We ran the RPA on formation and cohesion (on r2SCAN's orbitals) on tetragonal V3MoN4 (#115) and found that its formation energy in the random phase approximation is -0.76 eV atom⁻¹.

We ran r2SCAN on a (10-1) slab of monoclinic ordered HgAs1.5P0.5 (#4) and found that its γ_surf is 0.28 J m-2.

We ran r2SCAN+rVV10 on orthorhombic lithium tetraselenophosphate (#31) and found that its compression modulus is 30 GPa.

When tetragonal AcCdPO (#129) is calculated with r2SCAN, the modulus of elasticity in shear is 38 GPa and the elastic modulus (E) is 96 GPa.

When orthorhombic ZnGa2Ge2O8 (#64) is calculated with HSE06, the calculated minimum direct band gap is 3.99 eV.

When tetragonal LiCuSc2O2Se2 (#115) is calculated with HSEsol, the ΔEf is -2.27 eV atom⁻¹.

When rhombohedral lead hafnate (#148) is calculated with r2SCAN, the modulus of elasticity in shear is 23 GPa and the elastic modulus (E) is 58 GPa.

When orthorhombic magnesium bismuthate (#60) is calculated with HSE06, the calculated band gap is 1.21 eV. Experimentally, Bi2MgO6 (phase not stated) has a band gap of 1.8 eV (approximate, n-type conductor).